optB88-vdW//rev-vdW-DF2 predicts that Al(N(CH3)2)2Cl/RuAl(110) (Al/Ru termination) (remark: the same calculation in rev-vdW-DF2 missed its lab check on binding energies) has a G_ads (harmonic), 10 Pa, 200 °C of -1.42 eV, a G_ads (harmonic), 10 Pa, 300 °C of -1.10 eV and a G_ads (harmonic), 10 Pa, 400 °C of -0.79 eV.